CH3CH2OH on EtCp-precovered Mo(110) (2.3 EtCp/nm²), slab cell with a surface area of 1.75 nm²
functional: optB88-vdW//rev-vdW-DF2
remark: the same calculation in rev-vdW-DF2 missed its lab check on clean surfaces; the clean surface's cell may differ in width; it binds differently on the clean surface
coverage-induced change in adsorption energy from the clean surface (positive if weaker): 0.39 eV

amorphous In-Zn oxide (In:Zn = 2:1), In atom (neighbours O at 2.13, 2.14, 2.18, 2.23 and 2.24 Å; H at 1.95 Å; nearest metal Zn at 3.29 Å; 1.95 Å from the defect) at an O vacancy holding one H (charge -1; as H on metal; the missing O was bonded to 4 In; nearest metals In at 2.0 Å, In at 2.2 Å, In at 2.3 Å, In at 2.6 Å and Zn at 3.5 Å)
functional: LAK ΔSCF on r2SCAN geometries
remark: not checked against measurements; a learned potential made the glass; it may ionize in a larger cell; metals trap two of the electrons, and in HSE06 such forms are almost never as stable as charge +1; without the cell's charged background, about 0.2 eV higher per unit of positive charge
In 3d binding energy relative to the average for indium in the defect-free film: -0.22 eV

amorphous Ga-Zn oxide (Ga:Zn = 1:1), O atom (bonded to 1 Ga and 2 Zn; to 1 Ga and 3 Zn without the defect; 2.81 Å from the defect) at an O vacancy (charge 0; the missing O was bonded to 2 Ga and 1 Zn; nearest metals Zn at 1.4 Å, Ga at 1.7 Å, Ga at 3.0 Å, Ga at 3.1 Å and Ga at 3.4 Å)
functional: LAK on r2SCAN geometries
remark: such values missed their lab check; a learned potential made the glass
nuclear quadrupole coupling constant C_Q of ¹⁷O: -2.84 MHz

otherwise H-terminated Si(110), band of the antisymmetric deformation of GeH3 bonded to Si (mixed with the antisymmetric deformation of GeH3 bonded to Ge; 2 modes per cell) at the reacting site after the step Ge2H6(g) → GeH3* + GeH3* (at two bonded surface atoms (bare Si and bare Ge)), 1.3 nm² per periodic cell
functional: rev-vdW-DF2
remark: the product may have lower forms
intensity-weighted band center in the harmonic approximation: 854 cm^-1

intermediate of the gas-phase ligand exchange Mo((CH3)3CN)2(N(CH3)2)2 + BH3 → MoH((CH3)3CN)2(N(CH3)2) + BH2N(CH3)2, singlet state, after bond formation but before bond cleavage
functional: ωB97X-D3(BJ)
d(B–N) for the bond formed by the reaction: 1.56 Å
bond order (Mayer) of the B–N bond formed on going from reactants to products: 0.74

corundum (aluminium oxide), complex formed by a substitutional Ca impurity at the Al site and a substitutional Cl impurity at the O site, charge +2, spin 1, about C1 symmetry, nucleus: Al with 6 O at 1.80 to 2.11 Å, 5.9 Å from the atom with the most spin
functional: DD-PBE0 on HSE06 geometries
atomic spin population (Voronoi partitioning): -0.008 electrons

bixbyite yttrium(III) oxide, substitutional Si impurity at the Y site, 6-coordinate Y site, mean Y–O bond length 2.28 Å, spin-only moments 1 μB (charge 0) and 0 μB (charge -1), charge 0 in a higher-lying local minimum
functional: HSE06
remark: it has rearranged away from the named sites; one charge is never the lowest (negative U); such energies were too low in their lab check
vertical PL energy, conduction band electron captured by the defect at q = 0: 0.44 eV
vertical optical ionization energy, electron to the conduction band, initial charge state -1: 3.36 eV

polar orthorhombic (Pca21) ZrO2 with La on 6.25% of the cation sites and compensating vacancies on 1.56% of the O sites, (001) film at +1% biaxial strain, one quasi-random Zr30La2O63 cell, uniform polarization reversal with oxygen crossing the cation planes, through Pbcm
functional: r2SCAN+rVV10
remark: not checked against measurements
transition-state energy for polarization switching, relative to the initial polar state: 129.9 meV per formula unit
ΔE(reversed − initial), same dopant site occupancy: 5.6 meV per formula unit
half of the polarisation reversal 2P_s along the c-axis: 66.8 μC/cm²

a-InGaZnO (In:Ga:Zn = 2:1:2), In atom (bonded to 6 O; 2.77 Å from the defect) at interstitial H (charge +1; as a hydroxyl; nearest metals Zn at 2.4 Å, In at 2.7 Å, In at 2.7 Å, In at 2.8 Å and Zn at 2.9 Å)
functional: r2SCAN
remark: not checked against measurements; a learned potential made the glass; without the cell's charged background, about 0.2 eV higher per unit of positive charge; with the core hole its sign may differ
In 1s XPS binding energy shift (initial-state approximation) referenced to the mean of all In sites in the defect-free film: -0.47 eV
initial-state In 1s core-level binding energy shift relative to the same atom in the defect-free structure: -0.07 eV

gold dialuminide (space group Fm-3m), free-standing (100) slab, 0.8 nm thick,, conduction along [001] at 300 K, 5 layers of atoms, each face ending in aluminum
functional: PBEsol on rescaled r2SCAN geometries
remark: not checked against measurements
ballistic conductance per unit width G/W: 10.3 G₀/nm
specific ballistic conductance Gb/A: 0.993 ×10¹⁵ S/m²
conductance per unit cross section relative to bulk in the ballistic limit: 1.34
σ/σ_bulk (same constant τ): 0.937

monolayer AlGaSe3 in the α-In2Se3 structure with atomic sequence Se–Al–Se–Ga–Se from bottom to top, the polar form is the one with its fourfold metal below, in a form with sixfold metals and the middle anion off-centre, on its own relaxed lattice
functional: r2SCAN+rVV10
remark: not checked against measurements
relative energy with respect to the polar structure: -5.69 meV per 5-atom cell

gaseous Ga(O2CH)2, name: bis(formato)gallium
functional: binary-encounter-Bethe (BEB) theory on G0W0 levels//ωB97X-D3(BJ)
remark: not checked against measurements
electron collisional ionisation rate coefficient in a Maxwellian plasma with kT_e = 2 eV: 2.3e-16 m³/s
electron collisional ionisation rate coefficient in a Maxwellian plasma with kT_e = 3 eV: 1.9e-15 m³/s
electron collisional ionisation rate coefficient in a Maxwellian plasma with kT_e = 5 eV: 1.3e-14 m³/s
electron collisional ionisation rate coefficient in a Maxwellian plasma with kT_e = 10 eV: 7.4e-14 m³/s